Simulation summary

Within DFT-r2SCAN, orthorhombic Cr1 Cs2 O4 (Pnma, No. 62) is found to have a net spin moment of 0.00 μB/atom.
Within r2SCAN+rVV10, cubic Hg1 K1 Na1 Te1 (F-43m, No. 216) is found to have a net spin moment of 0.00 μB/atom.
Within DFT-r2SCAN, triclinic F48 Ga1 Pt7 Sc1 Sr7 (P1, No. 1) is found to have a net spin moment of 0.00 μB/atom.
Within r2SCAN+rVV10, tetragonal Ag1 Ga1 Te2 (P-4m2, No. 115) is found to have a net spin moment of 0.00 μB/atom.
Within DFT-r2SCAN, orthorhombic B6 Ir6 Na1 Sr2 (Fddd, No. 70) is found to have a net spin moment of 0.00 μB/atom.
rhombohedral Bi4 K5 Rh1 S8 Se2 (R-3m, No. 166) was studied in r2SCAN+rVV10, where its net spin moment equals 0.00 μB/atom.
rhombohedral Ti14V8SiCH3Se42 (R3, No. 146) was studied in r2SCAN+rVV10 (remark: the magnetic order is undecided), where its net spin moment equals 0.12 μB/atom.
Ge11Se20F4 (P-4) was studied in r2SCAN+rVV10, where its net spin moment equals 0.00 μB/atom.
Within DFT-r2SCAN, Fe3NiGe6 (P-4c2) is found to have a net spin moment of 0.20 μB/atom.
Within DFT-r2SCAN, monoclinic Cd1 Mg1 O4 Pt1 (Cc, No. 9) is found to have a net spin moment of 0.00 μB/atom.
trigonal Cu2 Ge1 S2 Se2 Sr1 (P3121, No. 152) was studied in DFT-r2SCAN, where its net spin moment equals 0.00 μB/atom.
trigonal Cu3 I6 Tm1 (P-31m, No. 162) was studied in r2SCANh (remark: 4f moments left out), where its net spin moment equals 0.00 μB/atom.
Within HSEsol, tetragonal Al2 C2 Mg1 (P42/nmc, No. 137) is found to have a net spin moment of 0.00 μB/atom.
cubic O12 P3 Rb1 Ti2 (P213, No. 198) was studied in DFT-r2SCAN, where its net spin moment equals 0.00 μB/atom.
trigonal As2 Cu2 Th1 (P-3m1, No. 164) was studied in DFT-r2SCAN, where its net spin moment equals 0.00 μB/atom.
Within DFT-r2SCAN, cubic Lu2 Ni2 O7 (Fd-3m, No. 227) is found to have a net spin moment of 0.00 μB/atom.